{"compound": "amorphous-phase InGaZnO4", "system": "O atom (neighbours Ga at 1.85 Å (which has 4 O), Zn at 2.04 Å (5 O), In at 2.22 Å (5 O), Zn at 2.37 Å (5 O); 3.62 Å from the defect) at an O vacancy holding one H (charge -1; as H on metal; the missing O was bonded to 3 In and 1 Zn; nearest metals Zn at 1.7 Å, In at 2.0 Å, In at 2.3 Å, In at 2.3 Å and Zn at 3.0 Å)", "method": "DFT (r2SCAN)", "remark": "such values missed their lab check; a learned potential made the glass; it may ionize in a larger cell; metals trap two of the electrons, and in HSE06 such forms are almost never as stable as charge +1", "¹⁷O NMR quadrupolar coupling parameter C_Q [MHz]": 3.31, "electric-field-gradient (EFG) asymmetry η": 0.85}